polar orthorhombic (Pca21) ZrO2 with Sc on 3.12% of the cation sites and Nb on 3.12% of the cation sites (stress-free, one quasi-random Zr30ScNbO64 cell, uniform polarization reversal through the tetragonal structure) was studied in r2SCAN (remark: the same calculation in r2SCAN+rVV10 missed its lab check; real films switch at far lower fields), where its intrinsic coercive field from the path's steepest slope (forward) equals 9.9 MV/cm and its intrinsic coercive field from the path's steepest slope (backward) equals 10.0 MV/cm.
Within r2SCAN, Gd-doped wurtzite AlN with Gd on 8.33% of cation sites ((0001) thin film, in-plane biaxial strain -3%, one Al<sub>44</sub>Gd<sub>4</sub>N<sub>48</sub> quasirandom supercell, homogeneous ferroelectric switching along the path through the planar h-BN-like configuration) (remark: the same calculation in r2SCAN+rVV10 missed its lab check; real films switch at far lower fields) is found to have an intrinsic coercive field from the path's steepest slope (forward) of 60.1 MV/cm and an intrinsic coercive field from the path's steepest slope (backward) of 59.9 MV/cm.
Within r2SCAN+rVV10, Pca2_1 ZrO<sub>2</sub>:Sc with 6.25% Sc on the cation sublattice and 1.56% compensating plus 1.56% uncompensated V_O on the O sublattice (at zero stress, one Zr<sub>30</sub>Sc<sub>2</sub>O<sub>62</sub> SQS realization, spatially uniform switching, roles of polar and spacer layers exchanged) (remark: this method missed its lab check; real films switch at far lower fields) is found to have an intrinsic coercive field from the path's steepest slope (forward) of 8.2 MV/cm and an intrinsic coercive field from the path's steepest slope (backward) of 6.8 MV/cm.
Within r2SCAN+rVV10, wurtzite AlN with Sc on 27.1% of the cation sites ((0001) film at +1% biaxial strain, one quasi-random Al35Sc13N48 cell, uniform polarization reversal through the layered hexagonal structure) (remark: this method missed its lab check; real films switch at far lower fields) is found to have an intrinsic coercive field from the path's steepest slope (forward) of 21.7 MV/cm and an intrinsic coercive field from the path's steepest slope (backward) of 21.3 MV/cm.
wurtzite-structure AlN containing 4.17 at.% zinc and 4.17 at.% hafnium relative to total cations (cell relaxed to zero stress, single Al<sub>44</sub>Zn<sub>2</sub>Hf<sub>2</sub>N<sub>48</sub> SQS, all units switched together via the layered hexagonal phase) was studied in LDA (remark: the same calculation in r2SCAN+rVV10 missed its lab check; real films switch at far lower fields), where its intrinsic coercive field from the path's steepest slope (forward) equals 24.6 MV/cm and its intrinsic coercive field from the path's steepest slope (backward) equals 24.4 MV/cm.
Within r2SCAN+rVV10, wurtzite-structure AlN containing 8.33 at.% calcium and 8.33 at.% silicon relative to total cations ((0001) thin film, in-plane biaxial strain -1%, one Al<sub>40</sub>Ca<sub>4</sub>Si<sub>4</sub>N<sub>48</sub> quasirandom supercell, homogeneous ferroelectric switching along the path through the planar h-BN-like configuration) (remark: this method missed its lab check; real films switch at far lower fields) is found to have an intrinsic coercive field from the path's steepest slope (forward) of 44.8 MV/cm and an intrinsic coercive field from the path's steepest slope (backward) of 45.7 MV/cm.
Within PBEsol, wurtzite GaN with Sc on 8.33% of the cation sites ((0001) film at +3% biaxial strain, one quasi-random Ga44Sc4N48 cell, uniform polarization reversal through the layered hexagonal structure) (remark: the same calculation in r2SCAN+rVV10 missed its lab check; real films switch at far lower fields) is found to have an intrinsic coercive field from the path's steepest slope (forward) of 28.2 MV/cm and an intrinsic coercive field from the path's steepest slope (backward) of 28.2 MV/cm.
polar orthorhombic (Pca21) ZrO<sub>2</sub> with Ca on 3.12% of the cation sites and compensating vacancies on 1.56% of the O sites ((111) film, +1% biaxial strain, Zr<sub>31</sub>CaO<sub>63</sub> SQS cell, homogeneous polarization switching with polar and spacer layers interchanged) was studied in LDA (remark: the same calculation in r2SCAN+rVV10 missed its lab check; real films switch at far lower fields), where its intrinsic coercive field from the path's steepest slope (forward) equals 7.9 MV/cm and its intrinsic coercive field from the path's steepest slope (backward) equals 6.6 MV/cm.